{"compound": "La3Mg3Ir2Pt", "space_group": "P-62m, no. 189", "method": "r2SCAN meta-GGA", "La 5d PDOS per atom integrated over occupied states": 2.4, "normalized first moment of the occupied La 5d projected density of states about EF [eV]": -2.48, "La 4f PDOS per atom integrated over occupied states": 0.2, "normalized first moment of the occupied La 4f projected density of states about EF [eV]": -1.94, "Ir 5d PDOS per atom integrated over occupied states": 8.2, "normalized first moment of the occupied Ir 5d projected density of states about EF [eV]": -2.37}